Calculated properties

## MnNb2S4Se2 (space group No. 156), ↑↓↑↓ spin stacking of (10-10) planes
rVV10 results
volume per atom: 20.7 Å³ per atom